Relaxed structures from a DFT study of Na on Zn's site at the Zn core of the 30° Shockley partial in ZnTe (F-43m)

They can include metastable forms and reference structures, such as a clean host or a free molecule. Learned potentials proposed many of the starting structures, and made any amorphous part.

The defect in the dipole's cell (NaTe288Zn287, charge -1), relaxed in r2SCAN:
576
Lattice="23.1802 -21.2111 1.0321 21.8721 21.2111 -1.1864 0 0 17.2967" pbc="T T T"
Te 11.876 10.117 -0.572
Zn 14.373 11.028 -0.48
Zn 29.396 11.068 -0.515
Te 14.389 13.705 -0.504
Te 29.391 13.691 -0.488
Te 16.93 6.593 -0.393
Zn 26.938 7.522 -0.394
Te 19.41 10.129 -0.389
Te 26.912 10.157 -0.423
Zn 21.908 11.02 -0.378
Te 21.919 13.666 -0.364
Zn 16.913 14.549 -0.39
Zn 24.419 14.565 -0.387
Te 24.459 6.619 -0.338
Zn 19.426 7.477 -0.35
Te 24.458 17.207 -0.32
Zn 19.485 18.1 -0.287
Te 22.056 3.082 -0.231
Zn 24.528 3.978 -0.248
Zn 22.232 0.44 -0.061
Te 27.214 -0.457 -0.032
Te 19.769 -0.449 -0.044
Zn 14.736 0.347 0.003
Zn 29.641 0.502 -0.029
Te 24.928 -3.976 0.125
Zn 19.896 -3.091 0.111
Te 17.424 -3.977 0.172
Zn 27.42 -3.109 0.156
Te 32.57 -3.913 0.272
Te 15.005 -7.507 0.356
Zn 32.557 -6.6 0.363
Zn 12.471 -3.076 0.353
Zn 10.015 -6.626 0.591
Te 9.999 -4.021 0.64
Zn 35.096 -3.025 0.607
Te 40.148 -4.013 0.704
Zn 5.089 -3.093 0.807
Te 35.289 -0.38 0.809
Te 42.831 -0.457 0.889
Te 5.186 -0.446 0.927
Zn 40.359 0.447 0.884
Zn 2.741 0.456 1.022
Te 40.578 3.099 1.177
Zn 5.521 3.971 1.276
Zn 35.711 4.173 1.356
Te 35.667 6.773 1.447
Zn 8.11 7.465 1.483
Zn 33.158 0.717 1.602
Te 10.693 2.974 1.566
Zn 30.663 7.589 1.648
Te 30.652 10.207 1.639
Te 33.204 3.292 1.678
Zn 13.174 3.902 1.721
Te 13.154 6.577 1.671
Zn 15.65 7.471 1.749
Te 15.641 10.138 1.695
Zn 25.659 11.039 1.747
Zn 28.156 14.578 1.692
Te 20.704 6.61 1.824
Te 28.199 6.649 1.77
Zn 23.193 7.498 1.821
Te 23.167 10.142 1.784
Zn 18.147 11.009 1.765
Te 18.166 13.663 1.771
Te 25.66 13.677 1.765
Zn 20.672 14.552 1.8
Te 18.29 3.077 1.883
Te 25.789 3.088 1.929
Zn 20.771 3.962 1.913
Zn 28.239 4.016 1.859
Te 20.723 17.2 1.864
Zn 23.232 18.104 1.853
Zn 11.172 0.302 1.982
Te 23.498 -0.45 2.121
Te 30.937 -0.435 2.149
Zn 18.5 0.435 2.104
Zn 25.958 0.45 2.112
Te 16.053 -0.467 2.172
Te 26.162 -18.105 2.28
Zn 21.196 -17.211 2.31
Te 21.169 -3.972 2.283
Te 28.724 -3.972 2.34
Zn 16.165 -3.101 2.339
Zn 23.652 -3.096 2.272
Te 21.263 -14.561 2.392
Te 28.758 -14.578 2.404
Zn 23.766 -13.681 2.375
Te 23.779 -11.027 2.398
Zn 26.284 -10.157 2.417
Zn 18.785 -10.128 2.438
Te 18.75 -7.491 2.415
Te 26.267 -7.499 2.382
Zn 21.237 -6.615 2.367
Zn 28.772 -6.638 2.432
Zn 31.232 -3.109 2.382
Zn 16.311 -13.626 2.488
Te 31.302 -11.069 2.504
Te 16.291 -10.998 2.522
Te 33.82 -7.504 2.546
Zn 13.754 -6.64 2.534
Te 13.714 -4.024 2.484
Zn 33.807 -10.186 2.604
Zn 11.28 -10.136 2.69
Te 11.265 -7.519 2.727
Zn 36.338 -6.643 2.703
Te 36.384 -3.976 2.741
Zn 8.806 -3.101 2.847
Te 6.305 -4.003 2.945
Zn 38.919 -3.1 2.864
Te 39.072 -0.44 3.045
Zn 36.625 0.525 2.956
Te 8.863 -0.477 3.082
Zn 6.441 0.478 3.083
Zn 44.082 0.454 3.055
Te 1.487 -0.452 3.168
Zn 39.359 4.009 3.342
Te 6.781 3.107 3.442
Te 36.854 3.135 3.476
Zn 9.369 3.918 3.64
Zn 34.42 7.611 3.627
Te 9.355 6.589 3.67
Zn 31.905 4.129 3.838
Te 31.926 6.736 3.8
Zn 11.874 7.441 3.814
Te 11.88 10.124 3.754
Zn 29.399 11.063 3.821
Te 14.409 13.669 3.84
Te 29.392 13.688 3.843
Te 14.511 3.053 3.939
Te 16.932 6.603 3.93
Zn 26.939 7.524 3.937
Te 19.409 10.134 3.933
Te 26.912 10.158 3.905
Zn 14.385 11.003 3.854
Zn 21.908 11.022 3.945
Zn 16.921 14.547 3.931
Zn 24.418 14.566 3.936
Te 29.499 3.124 4.03
Zn 16.996 3.947 4.024
Te 24.46 6.62 3.988
Zn 19.428 7.482 3.976
Te 21.917 13.668 3.958
Te 24.456 17.208 4
Zn 19.498 18.095 4.035
Te 22.055 3.084 4.094
Zn 24.526 3.979 4.082
Te 12.358 -0.497 4.311
Te 27.231 -0.453 4.293
Te 19.776 -0.449 4.28
Zn 14.79 0.426 4.322
Zn 22.236 0.443 4.267
Zn 29.664 0.501 4.288
Te 24.934 -3.975 4.448
Zn 19.901 -3.092 4.437
Te 22.419 -18.108 4.462
Zn 24.933 -17.217 4.451
Te 25.005 -14.563 4.533
Te 22.499 -7.499 4.532
Zn 24.995 -6.628 4.534
Te 17.432 -3.984 4.502
Zn 27.428 -3.105 4.478
Te 17.524 -14.558 4.628
Zn 20.022 -13.673 4.559
Zn 27.523 -13.697 4.569
Te 20.026 -11.027 4.592
Te 27.541 -11.034 4.585
Zn 22.524 -10.148 4.559
Te 30.057 -7.502 4.609
Zn 17.49 -6.618 4.582
Te 32.578 -3.912 4.588
Zn 12.454 -3.105 4.637
Zn 30.058 -10.18 4.66
Zn 15.037 -10.136 4.699
Te 15.01 -7.513 4.688
Zn 32.564 -6.604 4.685
Te 12.532 -10.986 4.845
Zn 10.019 -6.644 4.915
Zn 35.126 -3.118 4.904
Te 10.001 -4.032 4.981
Te 40.157 -4.007 5.024
Zn 5.089 -3.095 5.125
Te 35.36 -0.431 5.137
Te 42.816 -0.458 5.198
Te 5.189 -0.447 5.235
Zn 40.352 0.454 5.227
Zn 2.743 0.456 5.338
Zn 10.047 0.3 5.405
Te 40.554 3.098 5.498
Zn 5.537 3.965 5.617
Zn 35.704 4.095 5.671
Te 35.677 6.709 5.748
Te 10.589 2.964 5.808
Zn 8.118 7.445 5.841
Zn 33.191 0.717 5.87
Te 33.197 3.276 5.984
Te 13.129 6.521 5.995
Zn 30.673 7.561 5.993
Te 15.638 10.105 6.027
Te 30.655 10.187 5.972
Zn 28.145 14.574 6.018
Zn 13.136 3.818 6.054
Te 20.704 6.61 6.148
Te 28.2 6.645 6.099
Zn 15.627 7.435 6.078
Zn 23.191 7.498 6.146
Te 23.163 10.141 6.108
Zn 18.14 10.999 6.09
Zn 25.654 11.035 6.072
Te 18.165 13.657 6.096
Te 25.652 13.671 6.089
Zn 20.671 14.549 6.125
Te 18.295 3.078 6.213
Zn 20.775 3.962 6.241
Zn 28.246 4.013 6.189
Te 20.724 17.199 6.19
Zn 23.235 18.105 6.178
Te 25.794 3.086 6.255
Te 23.503 -0.451 6.446
Zn 18.503 0.434 6.421
Zn 25.967 0.446 6.437
Te 16.056 -0.461 6.489
Te 30.982 -0.445 6.456
Te 26.17 -18.107 6.606
Zn 21.185 -17.213 6.628
Te 21.169 -3.976 6.607
Zn 23.65 -3.097 6.593
Te 21.252 -14.565 6.713
Te 28.762 -14.584 6.736
Zn 23.758 -13.683 6.695
Te 23.774 -11.03 6.721
Zn 26.279 -10.158 6.739
Te 18.747 -7.502 6.741
Te 26.267 -7.5 6.704
Zn 21.234 -6.621 6.69
Te 28.734 -3.971 6.661
Zn 16.152 -3.101 6.651
Zn 31.249 -3.122 6.713
Zn 16.31 -13.652 6.807
Te 31.303 -11.082 6.839
Te 16.289 -11.022 6.845
Zn 18.781 -10.14 6.76
Zn 28.773 -6.637 6.752
Te 13.698 -4.01 6.803
Zn 33.804 -10.19 6.93
Te 33.817 -7.508 6.872
Zn 13.749 -6.626 6.852
Zn 11.276 -10.133 7.029
Zn 36.338 -6.668 7.029
Te 11.263 -7.516 7.063
Te 36.391 -4.002 7.066
Zn 8.765 -3.064 7.15
Zn 38.922 -3.12 7.19
Te 6.286 -4.013 7.269
Zn 36.681 0.533 7.283
Te 39.101 -0.459 7.379
Zn 6.481 0.389 7.402
Zn 44.069 0.45 7.378
Te 1.482 -0.451 7.486
Te 8.874 -0.511 7.541
Zn 39.357 4.011 7.68
Te 6.766 3.052 7.779
Te 36.857 3.13 7.811
Zn 34.431 7.559 7.942
Zn 9.355 3.784 7.984
Te 9.364 6.504 8.01
Te 31.943 6.668 8.134
Zn 11.862 7.423 8.131
Te 11.875 10.106 8.073
Zn 29.393 11.065 8.14
Zn 31.944 4.041 8.219
Te 26.909 10.156 8.229
Zn 14.382 10.987 8.178
Te 14.408 13.652 8.166
Te 29.389 13.688 8.164
Te 14.494 3.014 8.267
Zn 16.968 3.933 8.342
Te 16.927 6.593 8.257
Te 24.457 6.618 8.313
Zn 19.423 7.477 8.298
Zn 26.935 7.52 8.263
Te 19.407 10.129 8.257
Zn 21.905 11.02 8.27
Te 21.917 13.667 8.283
Zn 16.918 14.538 8.258
Zn 24.417 14.565 8.26
Te 24.457 17.207 8.326
Te 22.057 3.081 8.419
Te 29.508 3.107 8.356
Zn 24.529 3.977 8.406
Zn 19.494 18.092 8.362
Te 12.34 -0.548 8.506
Te 19.767 -0.451 8.604
Te 27.253 -0.458 8.608
Zn 22.231 0.439 8.588
Zn 29.702 0.487 8.602
Zn 14.735 0.347 8.652
Te 22.407 -18.112 8.781
Zn 24.925 -17.22 8.768
Te 17.422 -3.983 8.821
Te 24.928 -3.98 8.768
Zn 19.894 -3.095 8.758
Zn 27.42 -3.111 8.793
Te 24.995 -14.566 8.854
Zn 20.022 -13.676 8.887
Zn 27.512 -13.696 8.889
Te 20.023 -11.032 8.916
Te 27.535 -11.034 8.907
Zn 22.521 -10.153 8.883
Te 22.495 -7.504 8.855
Te 30.054 -7.499 8.93
Zn 17.483 -6.62 8.904
Zn 24.991 -6.633 8.855
Te 32.585 -3.913 8.921
Te 17.524 -14.562 8.956
Zn 30.05 -10.172 8.979
Zn 15.033 -10.149 9.019
Te 15.003 -7.521 9.006
Zn 32.563 -6.602 9.012
Zn 12.47 -3.076 9.004
Te 12.537 -11.028 9.161
Zn 10.011 -6.624 9.245
Zn 35.147 -3.11 9.221
Te 9.997 -4.02 9.291
Te 40.152 -4.015 9.354
Te 35.395 -0.444 9.371
Zn 5.088 -3.092 9.454
Te 42.814 -0.461 9.529
Te 5.184 -0.445 9.571
Zn 40.346 0.445 9.586
Zn 2.739 0.455 9.662
Te 40.553 3.09 9.83
Zn 5.518 3.967 9.922
Zn 35.675 4.052 10.043
Te 35.677 6.673 10.078
Zn 8.107 7.457 10.13
Te 10.692 2.974 10.215
Te 13.153 6.575 10.32
Zn 30.67 7.564 10.289
Te 30.654 10.187 10.283
Zn 28.152 14.581 10.339
Te 33.217 3.131 10.364
Zn 13.173 3.901 10.37
Te 28.202 6.636 10.418
Zn 15.65 7.464 10.405
Te 15.642 10.129 10.361
Te 23.163 10.142 10.432
Zn 18.147 11.005 10.414
Zn 25.654 11.04 10.395
Te 18.168 13.659 10.422
Te 25.657 13.679 10.413
Zn 20.673 14.55 10.45
Te 18.287 3.076 10.532
Zn 28.256 4.001 10.517
Te 20.701 6.609 10.472
Zn 23.188 7.498 10.469
Te 20.726 17.198 10.514
Zn 23.233 18.105 10.501
Zn 11.171 0.302 10.631
Te 25.799 3.083 10.577
Zn 20.769 3.961 10.561
Zn 25.97 0.442 10.743
Zn 33.361 0.517 10.712
Te 16.052 -0.469 10.82
Te 23.505 -0.454 10.762
Te 30.964 -0.469 10.778
Zn 18.498 0.433 10.752
Te 26.157 -18.107 10.926
Te 21.167 -3.979 10.928
Zn 23.649 -3.101 10.915
Zn 21.185 -17.218 10.956
Te 21.248 -14.57 11.04
Zn 23.755 -13.689 11.022
Te 23.768 -11.037 11.046
Te 26.253 -7.512 11.028
Zn 21.232 -6.624 11.013
Te 28.701 -3.994 10.978
Zn 16.163 -3.105 10.987
Zn 31.201 -3.133 11.022
Te 28.755 -14.583 11.051
Zn 16.305 -13.665 11.139
Zn 26.273 -10.169 11.064
Zn 18.776 -10.146 11.085
Te 18.744 -7.506 11.062
Zn 28.758 -6.657 11.074
Te 13.713 -4.029 11.132
Te 31.297 -11.08 11.151
Te 16.284 -11.032 11.168
Zn 33.804 -10.202 11.249
Te 33.812 -7.525 11.195
Zn 13.751 -6.646 11.181
Zn 11.279 -10.146 11.336
Te 11.263 -7.528 11.374
Zn 36.335 -6.685 11.353
Te 36.385 -4.021 11.383
Zn 8.803 -3.099 11.495
Zn 38.921 -3.133 11.529
Te 6.302 -4.001 11.593
Zn 36.707 0.498 11.563
Te 8.861 -0.475 11.73
Zn 6.439 0.478 11.729
Zn 44.086 0.455 11.697
Te 1.489 -0.452 11.808
Te 39.111 -0.477 11.753
Zn 39.369 3.997 12.025
Te 6.78 3.107 12.09
Te 36.873 3.094 12.174
Zn 9.368 3.918 12.288
Te 9.355 6.588 12.318
Zn 34.429 7.577 12.251
Te 31.934 6.71 12.44
Te 11.878 10.124 12.405
Zn 31.948 4.099 12.483
Zn 11.873 7.441 12.463
Te 26.91 10.156 12.549
Zn 14.379 11.013 12.515
Zn 29.396 11.064 12.456
Te 14.4 13.683 12.508
Te 29.39 13.689 12.485
Te 14.511 3.052 12.588
Te 16.932 6.601 12.585
Te 24.459 6.618 12.633
Zn 19.428 7.482 12.626
Zn 26.938 7.521 12.578
Te 19.409 10.133 12.584
Zn 21.907 11.022 12.595
Te 21.917 13.669 12.609
Zn 16.921 14.537 12.584
Zn 24.416 14.568 12.585
Te 24.455 17.209 12.649
Te 22.055 3.081 12.739
Te 29.526 3.102 12.68
Zn 16.996 3.945 12.675
Zn 24.526 3.976 12.723
Zn 19.498 18.094 12.687
Te 19.777 -0.452 12.925
Te 27.226 -0.461 12.932
Zn 22.238 0.44 12.908
Zn 29.67 0.464 12.899
Te 12.356 -0.497 12.959
Zn 14.789 0.426 12.971
Te 22.408 -18.109 13.108
Zn 24.925 -17.222 13.097
Te 17.433 -3.988 13.148
Te 24.924 -3.982 13.094
Zn 19.901 -3.095 13.083
Zn 27.417 -3.113 13.119
Te 34.681 -0.511 13.075
Te 24.997 -14.57 13.179
Zn 20.019 -13.678 13.215
Zn 27.515 -13.71 13.217
Te 27.526 -11.051 13.233
Te 20.021 -11.032 13.241
Zn 22.519 -10.153 13.208
Te 22.493 -7.504 13.18
Zn 17.488 -6.622 13.227
Zn 24.988 -6.634 13.181
Te 32.478 -4.009 13.233
Te 17.523 -14.569 13.287
Zn 30.042 -10.21 13.309
Zn 15.036 -10.146 13.341
Te 15.009 -7.521 13.332
Te 30.02 -7.541 13.256
Zn 32.523 -6.677 13.338
Zn 12.453 -3.106 13.284
Te 12.537 -11.013 13.478
Zn 34.992 -3.189 13.462
Zn 10.018 -6.644 13.558
Te 10 -4.032 13.627
Te 40.163 -4.025 13.681
Zn 5.088 -3.093 13.773
Te 42.858 -0.463 13.843
Te 5.19 -0.446 13.882
Zn 40.404 0.44 13.973
Zn 2.743 0.457 13.984
Zn 10.046 0.301 14.053
Te 40.564 3.103 14.178
Zn 5.535 3.965 14.264
Zn 35.773 4.118 14.432
Te 35.682 6.729 14.392
Te 10.589 2.966 14.457
Zn 8.119 7.446 14.491
Zn 33.051 0.781 14.571
Te 13.128 6.524 14.646
Zn 30.666 7.576 14.612
Te 30.654 10.198 14.606
Te 33.224 3.316 14.676
Zn 13.136 3.82 14.703
Te 28.201 6.641 14.738
Zn 15.625 7.441 14.73
Te 15.636 10.114 14.681
Zn 18.142 11 14.741
Zn 25.655 11.035 14.718
Te 25.652 13.672 14.736
Zn 28.145 14.575 14.663
Zn 28.248 4.007 14.819
Te 20.706 6.609 14.796
Zn 23.193 7.497 14.792
Te 23.164 10.14 14.756
Te 18.165 13.655 14.751
Zn 20.671 14.55 14.776
Te 20.724 17.199 14.843
Zn 23.234 18.105 14.829
Te 18.297 3.076 14.86
Te 25.793 3.086 14.897
Zn 20.776 3.961 14.886
Te 16.058 -0.461 15.135
Te 23.499 -0.452 15.09
Te 30.904 -0.465 15.139
Zn 18.506 0.432 15.067
Zn 25.961 0.447 15.074
Zn 23.651 -3.098 15.242
Te 26.169 -18.106 15.251
Zn 21.183 -17.211 15.285
Zn 23.76 -13.683 15.345
Zn 21.236 -6.618 15.339
Te 21.169 -3.975 15.256
Te 28.707 -3.981 15.312
Zn 16.153 -3.101 15.297
Te 21.258 -14.562 15.366
Te 28.763 -14.584 15.384
Te 23.773 -11.03 15.37
Zn 26.277 -10.162 15.388
Zn 18.784 -10.133 15.41
Te 18.749 -7.496 15.389
Te 26.257 -7.505 15.354
Zn 28.761 -6.646 15.402
Te 13.699 -4.009 15.448
Zn 31.221 -3.143 15.371
Na 36.41 0.53 15.37
Zn 16.315 -13.638 15.464
Te 31.306 -11.081 15.489
Te 16.291 -11.009 15.491
Te 33.818 -7.5 15.523
Zn 13.751 -6.625 15.495
Zn 33.808 -10.182 15.581
Zn 11.28 -10.135 15.658
Te 11.264 -7.517 15.701
Zn 36.315 -6.553 15.66
Te 36.343 -3.86 15.679
Zn 8.764 -3.064 15.797
Zn 38.96 -3.053 15.832
Te 6.285 -4.013 15.916
Te 39.111 -0.45 16.039
Zn 44.085 0.447 16.035
Te 1.497 -0.452 16.138
Zn 6.48 0.39 16.052
Te 8.873 -0.511 16.189
Te 6.766 3.054 16.427
Zn 39.36 4.079 16.356
Te 36.916 3.208 16.555
Zn 9.355 3.787 16.633
Zn 34.434 7.593 16.58
Te 9.366 6.509 16.66
Zn 31.904 4.131 16.846
Te 31.929 6.738 16.769
Zn 11.863 7.432 16.781
Te 14.496 3.014 16.915
Te 29.497 3.123 17
Zn 16.97 3.933 16.989
Te 12.34 -0.547 17.154
Te 22.417 -18.111 17.431
Zn 24.929 -17.219 17.417
Te 25.001 -14.564 17.503
Zn 27.515 -13.694 17.538
Zn 20.045 -13.645 17.538
Zn 22.533 -10.139 17.534
Te 22.501 -7.493 17.505
Zn 24.995 -6.627 17.508
Te 17.552 -14.503 17.612
Te 20.037 -11.006 17.566
Te 27.537 -11.032 17.555
Zn 30.051 -10.169 17.627
Te 30.05 -7.496 17.58
Zn 17.486 -6.612 17.552
Zn 15.037 -10.132 17.665
Te 12.537 -10.997 17.802
